{"compound": "In3Ga5TeSe7", "space_group": "P3m1", "system": "Al substituting for Ga (site 3 of 5), 1 in 15", "method": "r2SCAN+D3(BJ)", "energy of substitution [eV]": -0.3}